DFT results

At the perturbation theory (r²SCAN) level, Ag2 Mg1 Sn1 Te4 (space group I4̄, no. 82) (temperature: 900, bands: hse06, carriers: electrons, doping: 19) shows a high-frequency dielectric constant used as input to AMSET of 9.4.

At the HSE06 level, As3 Ge2 P1 (space group Pmm2, no. 25) shows a theoretical smallest direct gap of 1.74 eV and a crystallographic density Dx of 4.32 g/cm3.